DFT results

compound & space group & system & theory & remark & result \\
\hline
rhombohedral Y$_{3}$IrO$_{6}$ & R-3 & holes & r2SCAN + spin-orbit coupling & The holes are so heavy that they may hop rather than move in bands, which the calculation assumes & thermoelectric power at 900 K and a carrier density of 1e+18 cm⁻³ 771 μV K⁻¹; thermoelectric power at 900 K and a carrier density of 1e+19 cm⁻³ 573 μV K⁻¹; thermoelectric power at 900 K and a carrier density of 1e+20 cm⁻³ 374 μV K⁻¹; thermoelectric power at 900 K and a carrier density of 1e+21 cm⁻³ 165 μV K⁻¹ \\
Ca2AgSi3 & Fmmm & holes & r2SCAN + spin-orbit coupling & The undoped crystal's own electrons and holes change the coefficient by 10 μV/K or more up to 10²¹ per cm³ at 300 K, up to 10²¹ at 600 K and up to 10²¹ at 900 K, and the second set's often at heavier doping and lower temperature too. Those values, of which some even have their sign reversed, hang on the overlap, and on giving electrons and holes the same relaxation time. r2SCAN can close a real gap. HSE06 gives these bands no gap & thermoelectric power at 900 K and a carrier density of 1e+18 cm⁻³ -16 μV K⁻¹; thermoelectric power at 900 K and a carrier density of 1e+19 cm⁻³ -16 μV K⁻¹; thermoelectric power at 900 K and a carrier density of 1e+20 cm⁻³ -14 μV K⁻¹; thermoelectric power at 900 K and a carrier density of 1e+21 cm⁻³ 4 μV K⁻¹ \\
hexagonal SmPdAs & P6$_{3}$mc & holes & r2SCAN + spin-orbit coupling & The undoped crystal's own electrons and holes change the coefficient by 10 μV/K or more up to 10²⁰ per cm³ at 300 K, up to 10²⁰ at 600 K and up to 10²¹ at 900 K, and the second set's often at heavier doping and lower temperature too. Those values, of which some even have their sign reversed, hang on the overlap, and on giving electrons and holes the same relaxation time. r2SCAN can close a real gap. In the DFT code and without spin-orbit coupling, HSE06 gives these bands no gap & thermoelectric power at 900 K and a carrier density of 1e+18 cm⁻³ -7 μV K⁻¹; thermoelectric power at 900 K and a carrier density of 1e+19 cm⁻³ -7 μV K⁻¹; thermoelectric power at 900 K and a carrier density of 1e+20 cm⁻³ -2 μV K⁻¹; thermoelectric power at 900 K and a carrier density of 1e+21 cm⁻³ 34 μV K⁻¹ \\
AuInS2 & P63/mmc & electrons & r2SCAN + spin-orbit coupling & - & thermoelectric power at 900 K and a carrier density of 1e+18 cm⁻³ -534 μV K⁻¹; thermoelectric power at 900 K and a carrier density of 1e+19 cm⁻³ -344 μV K⁻¹; thermoelectric power at 900 K and a carrier density of 1e+20 cm⁻³ -187 μV K⁻¹ \\